Simulation summary

Crystal & Space group & Method & Heat of formation [eV atom⁻¹] \\
\hline
RbAu2Si2 & I4/mmm & GGA-PBEsol & -0.07 \\